{"formula": "BaIr2Sn2", "sg": "Cmme", "case": "Al substituting for Sn (4-fold site), 1 in 12", "xc": "hybrid DFT (HSE06)", "N(E) within ~0.4 eV of EF [states/eV per atom]": 0.418}
{"formula": "Ga3Hf4Pt", "sg": "Pmm2, orthorhombic", "case": "neutral Ga_Pt, 32-atom host supercell, chemical potentials taken from the elemental phases", "xc": "DFT-PBEsol", "formation energy [eV]": 1.04}